Computed values

crystal & system & functional & remark & change in work function on coating [eV] \\
\hline
unmodified RuAl (110) surface & ordered monolayer of the carboxylic acid C11H5F17O2 (R-COOH → RCOO* + ½ H2, R = 1H,1H,2H,2H-perfluorodecyl), 2.66 molecules per nm², 1 per cell & optB88-vdW on rev-vdW-DF2 geometries & this kind of calculation missed its lab check; r2SCAN+rVV10's magnetism here may be an artefact; such changes were mostly too negative; noisy by about 0.05 eV & -0.47 \\